Computed values

With r²SCAN, we obtain for Ir1 La1 Si3 (No. 107) (ε_biax = -2.25% in the (110) plane) a lowest optical-branch frequency at the BZ center (negative for an imaginary mode) of 112.3 cm^-1.
Calculations on C2 Si1 Zr1 (No. 156) with GGA-PBEsol (remark: doubtful) yield an electron band mass of 0.65 m0.
Calculations on stannite-type Cu2MnSnS4 (uniaxially strained by +0.75% along [100]) with MACE-MPA-0 (machine-learned potential) yield a strain energy of 0.115 meV per atom and a uniaxial stress (tension positive) of 0.239 GPa.
Calculations on Mo1 N2 Nb1 (No. 194) (ε_biax = +3% in the (0001) plane) with GGA-PBE yield a cell volume per atom of 10.9 Å3/atom.